Task: estimate the r2SCAN result for F trapped at a vacancy of Si in TiSi in Pnma (remark: not checked against measurements).
Answer: log10 of the vacancy-to-host-atom ratio at which half of the fluorine is trapped at 100 °C -49.2, log10 of the vacancy-to-host-atom ratio at which half of the fluorine is trapped at 400 °C -27.6 and log10 of the vacancy-to-host-atom ratio at which half of the fluorine is trapped at 800 °C -17.6

Q: What does optB88-vdW//rev-vdW-DF2 give for the reaction Al(iPr-amd)(CH3)2* → Al(iPr-amd)(CH3)* + CH3* on Cu(111) (iPr-amd: N,N'-diisopropylacetamidinate) (remark: this method puts whole depositions too far uphill)?
A: The energy of reaction with all species adsorbed separately is 0.07 eV.

Task: estimate the rev-vdW-DF2 result for Mo(CH3NCH2)(N(CH3)2)3 adsorbed on Si-terminated hexagonal MoSi2(10-11) (remark: this method missed its lab check; some starts fell apart, so it may be short-lived).
Answer: E_f (vs. Mo(s), CH4(g), NH3(g), H2(g)) 6.70 eV

Task: estimate the PBEsol on HSE06 geometries result for an Al–Co defect pair (Al_{Si}–Co_{i}) in diamond cubic silicon in Fd-3m, No. 227 (charge 0, spin 1, about C3v symmetry, nucleus: Si with 3 Si at 2.35 Å, 1 Al at 2.47 Å and 1 Co at 2.70 Å, 2.7 Å from the atom with the most spin, mean of 3 alike).
Answer: spin density integrated over the atom's Voronoi cell 0.043 electrons

Task: estimate the rev-vdW-DF2 result for Mo_B defect in a freestanding h-BN monolayer (remark: the conduction band edge is a weakly bound state; such values missed their lab check).
Answer: (0/+) level's depth below the conduction band minimum 3.94 eV

Task: estimate the rev-vdW-DF2 result for AlI2 adsorbed on the Al-terminated Al3Ta(110) surface.
Answer: shortest adsorbate-to-substrate Al–Ta bond distance 2.61 angstrom, nearest-neighbor distance from adsorbate Al to surface Al 2.94 angstrom, shortest adsorbate-to-substrate I–Al bond distance 3.00 angstrom and Al-I bond length of the adsorbed species 2.63 angstrom

Q: What does r2SCAN ΔSCF give for a B–O defect pair (BC–OC) in 4H-silicon carbide (4H polytype, charge +1, on the C site with 4 Si at 1.89 Å and the C site with 4 Si at 1.88 to 1.90 Å, atom: B with 4 Si at 1.85 to 1.95 Å, part of the defect) (remark: such values missed their lab check, which had only other elements)?
A: The B 1s XPS chemical shift vs. B on the Si site (q = -1) is -2.82 eV, the B 1s initial-state CLS vs. B_Si (q = -1) is -2.59 eV and the final-state component of the B 1s CLS (vs. B_Si with q = -1) is -0.23 eV.

Q: What does HSE06 on r2SCAN geometries give for an O atom (bonded to 3 Ga at 1.90 to 2.05 Å) in Ga2O3 (amorphous) (quenched sample no. 3, free of defects) (remark: such values missed their lab check; a learned potential made the glass)?
A: The C_Q(¹⁷O) is 3.55 MHz.